First-principles data

Within SevenNet-l3i5 (machine-learned potential), ZnCuSSe (P3m1) ((10-10)-plane biaxial strain: +1%) is found to have a volume of 20.5 Å³/atom.
Al2GaScO6 (R3) was studied in rSCAN (remark: doubtful: it includes the strain energy of another functional's geometry), where its energy of formation equals -3.08 eV/atom.
ordered Al0.75In0.25N (Pm-3m) (3 GPa) was studied in DFT (PBE) (remark: doubtful), where its hole mass (harmonic mean over directions) equals 0.414 m_e.
Within DFT (r2SCAN), MgPbSn (Fmmm) (on the lattice of AgPbSn) is found to have a density of states within about 0.2 eV of the Fermi level of 0.442 states/eV per atom.
SiO2 (P1) ((001)-plane biaxial strain: -0.5%) was studied in DFT (PBEsol) (remark: doubtful), where its hole mass (harmonic mean over directions) equals 4.776 m_e.
Within PET-OMat-S (machine-learned potential), MnMgTe2 (R3m) (remark: not the ground state; without LO-TO splitting) is found to have a top optical phonon of 244 cm-1.
Al2GaYO6 (R32) was studied in AM05 (remark: doubtful: it includes the strain energy of another functional's geometry), where its energy of formation equals -2.71 eV/atom.
TiC2O6 (C222) was studied in DFT (PBEsol), where its energy of formation equals -1.62 eV/atom.
TaLi2SbO6 (R3) was studied in DFT (r2SCAN), where its calculated band gap equals 3.83 eV.
Within optB88-vdW, α-Bi2SeO5 (under uniaxial strain of +1.5% in the [001] direction) is found to have a mean electron mass of 0.59 m_e.
TiZrHfN3 (P3m1) was studied in DFT (PBEsol), where its density equals 9.176 g/cm³, its mean distance to the nearest neighbour equals 2.191 Å, its lattice constant a equals 3.136 Å, its lattice constant c equals 7.640 Å and its mean distance from the Ti site to its 6 nearest neighbours equals 2.162 Å.
Cd3SeTe2 (P3m1) (at 6 GPa) was studied in GW (G0W0 from PBE), where its calculated band gap equals 1.13 eV.
Within DFT (PBEsol), ZrSiC2 (P3m1) (ordered, space group P3m1, 12% unlike pairs) is found to have an energy relative to the P63mc order of -68.49 meV/atom.
PbB2SnO6 (R-3) was studied in PW91 (remark: without LO-TO splitting), where its top optical phonon equals 1187 cm-1.
HfTiS4 (P3m1) was studied in r²SCAN+D3(BJ), where its energy of formation equals -1.71 eV/atom.
Within DFT (PBEsol), LuFe2Si2 (I4/mmm) is found to have a density of states within about 0.2 eV of the Fermi level of 0.906 states/eV per atom, a Drude plasma energy (mean over directions) of 4.115 eV, a Drude plasma energy (in the basal plane) of 3.655 eV, a Drude plasma energy (along c) of 4.909 eV, a resistivity times mean free path, ρλ (mean over directions) of 10.12 10⁻¹⁶ Ω m² and a resistivity times mean free path, ρλ (in the basal plane) of 11.80 10⁻¹⁶ Ω m².
Within WC, ordered In0.75Al0.25N (P3m1) (remark: doubtful: it includes the strain energy of another functional's geometry) is found to have an energy of formation of -0.42 eV/atom.
ZnCdMgTe3 (P3m1) was studied in DFT (PBE), where its elastic constant C13 equals 23.39 GPa, its elastic constant C33 equals 67.01 GPa, its elastic constant C44 equals 12.71 GPa, its Poisson's ratio (Hill average) equals 0.321, its longitudinal speed of sound in a polycrystal equals 3.411 km/s and its transverse speed of sound in a polycrystal equals 1.751 km/s.
cubic antiperovskite PdCu3N ((110)-plane biaxial strain: +1.5%) was studied in DFT (PBEsol), where its density of states within about 0.2 eV of the Fermi level equals 0.117 states/eV per atom, its energy relative to the unstrained cell equals 4.101 meV/atom and its mean in-plane stress, positive in tension equals 4.095 GPa.
Within PET-MAD-S 1.6 (machine-learned potential), Al5Nb (P6322) is found to have a volume of 16.0 Å³/atom.
GaAlAsSb (R3m) (+4.5% shear strain between [1-100] and [11-20]) was studied in PBE+D3(BJ), where its calculated smallest direct gap equals 0.168 eV.
Al2Cu5Ag (R-3m) was studied in BLYP, where its density of states within about 0.2 eV of the Fermi level equals 0.282 states/eV per atom.
Within DFT (PBEsol), pyrochlore Ti2Lu2O7 (8 GPa) (remark: doubtful) is found to have a hole mass (harmonic mean over directions) of 1.145 m_e.
TiHfMg4O8 (P2221) ((001)-plane biaxial strain: +2.4%) was studied in DFT (r2SCAN), where its volume equals 11.4 Å³/atom.